formula & symmetry & case & functional & remark & surface energy [J/m²] \\
\hline
(101)-oriented Ga5AgMg4 surface & P4/mmm, #123 & 11.9 Å film & SevenNet-0 (machine-learned potential) & doubtful: the cells may differ in a second way, such as a distortion that only some of them made, so their differences needn't come from the stated change & 0.57 \\
(11-20)-oriented AlYCO surface & R-3m, #166 & 5.2 Å film & r2SCAN+D3(BJ)-ATM & - & 2.15 \\
(10-10)-oriented Ga2CuAu4Sr surface & R-3m, #166 & 5.1 Å film & HSE06 & doubtful: it includes the strain energy of another functional's geometry & 0.65 \\
(100)-oriented NiCuSrF6 surface & C2, #5 & 5.4 Å film & PBEsol & - & 0.37 \\
(10-10)-oriented AlPt2Y surface & P63/mmc, #194 & 3.7 Å film & r2SCAN & - & 1.95 \\
(001)-oriented GaHg2CsTe4 surface & I222, #23 & 4.7 Å film & PBEsol+D3 & doubtful: it includes the strain energy of another functional's geometry & 0.27 \\
(10-10)-oriented CrHfP surface & P-62m, #189 & 5.7 Å film & PBEsol & - & 2.60 \\
(100)-oriented Cu2Au3Pd3 surface & Immm, #71 & 3.9 Å film & vdW-DF3-opt2 & doubtful: it includes the strain energy of another functional's geometry & 1.72 \\